Calculated properties

Within optPBE-vdW, a neutral H interstitial defect in Au1 In4 Ti5 (P4/mmm) (supercell size: 40 atoms) is found to have a density of states within about 0.4 eV of the Fermi level of 0.898 states/eV per atom.
Within HSE06 hybrid DFT, W replacing Mo (site 2 of 4) in Co2 Mo2 Ru3 (P3m1) (with 25% tungsten) is found to have a density of states within about 0.4 eV of the Fermi level of 0.575 states/eV per atom, a spin polarisation near the Fermi level of -4.60 %, a net spin moment of the cell of 9.053 μB and a largest spin moment on one atom of 2.292 μB.
Within DFT (PBEsol), C1 Ge6 Si1 (R3m) is found to have a density of states within about 0.4 eV of the Fermi level of 0.107 states/eV per atom.
Within mBEEF, W replacing Ti in O1 Sc1 Ti1 (P4/nmm) (1 out of 8) is found to have a density of states within about 0.4 eV of the Fermi level of 0.709 states/eV per atom.
A neutral B vacancy in B1 Se4 Y5 (I4/m) (supercell size: 40 atoms) was studied in optB88-vdW, where its density of states within about 0.4 eV of the Fermi level equals 0.377 states/eV per atom.
Sb replacing Ge (8-fold site) in Ge3 La2 Rh4 Sc1 (C222) (1 out of 9) was studied in HISS, where its density of states within about 0.4 eV of the Fermi level equals 0.386 states/eV per atom.
A neutral Al vacancy (site 4 of 6) in Ta2NbNi3Al6 (Cm) (36-atom cell) was studied in HSE06 hybrid DFT, where its density of states within about 0.4 eV of the Fermi level equals 0.494 states/eV per atom.
A neutral native Te interstitial in ordered PtSe1.8Te0.2 (P3m1) (supercell size: 45 atoms) was studied in optB88-vdW, where its density of states within about 0.4 eV of the Fermi level equals 0.272 states/eV per atom.
Within r2SCAN meta-GGA, Hf replacing Pd in B2 PdAl (with 12.5% hafnium) is found to have a density of states within about 0.4 eV of the Fermi level of 0.307 states/eV per atom.
Within r2SCAN+SOC, CoIn6 (P4/mmm) is found to have a density of states within about 0.4 eV of the Fermi level of 0.576 states/eV per atom.
Within HSE06+D3(BJ), F replacing O in Cl2 O1 Os1 (Immm) (1 out of 9) (remark: doubtful) is found to have a density of states within about 0.4 eV of the Fermi level of 0.202 states/eV per atom.
Zn replacing Al in Al2 Ca1 Mg1 Pt2 (P-3m1) (1 out of 12) was studied in WC (remark: doubtful), where its density of states within about 0.4 eV of the Fermi level equals 0.386 states/eV per atom.
Within r2SCAN+rVV10, a neutral Ru vacancy in Co1 Mo1 Ru1 Ti3 (P4mm) (supercell size: 24 atoms) is found to have a density of states within about 0.4 eV of the Fermi level of 0.810 states/eV per atom, a spin polarisation near the Fermi level of 7.31 %, a net spin moment of the cell of 2.77 μB and a largest spin moment on one atom of 1.264 μB.
ordered Sn0.25Si0.75 (P3m1) was studied in r2SCAN meta-GGA, where its density of states within about 0.4 eV of the Fermi level equals 0.078 states/eV per atom.
Within r2SCAN meta-GGA, a neutral Cu-on-As antisite defect (next to 3 Cu) in As2 Cu1 Ni1 Sr2 (P-6m2) (supercell size: 24 atoms) (remark: doubtful) is found to have a density of states within about 0.4 eV of the Fermi level of 0.347 states/eV per atom.
Within DFT (PBEsol), a neutral Ta-on-Ru antisite defect (next to 2 Ta and 6 Ti) in Ru6 Ta1 Ti5 (Immm) (supercell size: 24 atoms) (remark: doubtful: the average over energy may be far from the value at the Fermi level itself, and can even change the other way) is found to have a density of states within about 0.4 eV of the Fermi level of 0.374 states/eV per atom.